{"compound": "Y10BC", "space_group": "C2/m", "method": "PBEsol", "mean separation ⟨d⟩ between carbon and its 6 closest neighbors [Å]": 2.441, "mean separation ⟨d⟩ between boron and its 6 closest neighbors [Å]": 2.544}
{"compound": "orthorhombic Ti₂Cr₂CN", "space_group": "Imma", "method": "r2SCAN", "mean separation ⟨d⟩ between carbon and its 6 closest neighbors [Å]": 2.088}